Calculated properties

With HSE06 on r2SCAN geometries, we obtain for an O atom (bonded to 1 In and 2 Ga; 2.85 Å from the defect) at interstitial H (charge -1; as a hydroxyl; nearest metals Ga at 2.5 Å, Ga at 2.6 Å, Zn at 2.6 Å, Ga at 2.8 Å and Zn at 2.9 Å) in a-InGaZnO4 (cooling rate 270 K/ps) (remark: such values missed their lab check; a learned potential made the glass; it may ionize in a larger cell; metals trap two of the electrons, and in HSE06 such forms are almost never as stable as charge +1) a quadrupole coupling C_Q of ¹⁷O of 4.79 MHz. Calculations on the reaction Mo(cht)(CO)3 → Mo(cht)(CO)2* + CO (Mo(cht)(CO)3 = tricarbonyl(cycloheptatriene)molybdenum) at a full inhibitor layer of trimethoxy(propyl)silane (bound by Si(nPr)(OMe)3 + H* → SiC5H13O2* + CH4O; 2.8 per nm²), less one molecule per cell, on amorphous SiO2 with 4.1 OH per nm² (1.45 nm² cell, gas at 10 Pa) with transition-state theory on HSE06-D3(BJ)//r2SCAN+rVV10 (remark: not checked against measurements; one patch of a glass that a learned potential made; the slab has a lower form; with estimated vibrations) yield a Arrhenius activation energy of desorption of the gaseous product (250 °C) of 0.22 eV and a log10 of the rate constant of desorption of the gaseous product in s⁻¹ (250 °C) of 11.5.